Simulation summary

Crystal & Case & Theory & Remark & Result \\
\hline
β-Si$_{3}$N$_{4}$(0001) slab terminated by 6.0 NH$_{2}$ and 6.0 NH per square nanometer of surface & Se atom (in HSe, which has no bond to the surface; bonded to H; accepting 4 H bonds from N) of reacted H2Se (split into HSe (with no bond to the surface) and H (on N)), coverage 0.67 per nm² & PBEsol ΔSCF on r2SCAN+rVV10 geometries & not checked against measurements; other products may be lower & Se 3d5/2 XPS peak shift in binding energy, referenced to Se with 2 bonded H neighbours in H$_{2}$Se vapour -5.39 eV \\
(0001) face of ruthenium with 25% of its hcp hollows filled by oxygen in a 2×2 superstructure & Se atom (in HSe; bonded to H, and to 3 Ru of the surface) of reacted H2Se (split into HSe (on Ru) and H (on Ru)), coverage 0.99 per nm² & RPBE ΔSCF on r2SCAN+rVV10 geometries & not checked against measurements; other products may be lower & ΔE$_{B}$(Se 3d5/2) relative to Se bound to 2 H in H$_{2}$Se(g), with the adsorbate-free work function φ added to the Fermi-referenced E$_{B}$ -2.71 eV \\
pristine NiSi(010) in the Pnma setting with b as the smallest lattice parameter & Se atom (bonded to 2 H, and to Ni of the surface) of intact adsorbed H2Se, coverage 0.89 per nm² & RPBE ΔSCF on r2SCAN+rVV10 geometries & not checked against measurements; the thin slab distorts; the surface is metastable, as it has a lower form; at best metastable, as a reacted form is lower & ΔE$_{B}$(Se 3d5/2) relative to Se bound to 2 H in H$_{2}$Se(g), with the adsorbate-free work function φ added to the Fermi-referenced E$_{B}$ -1.94 eV \\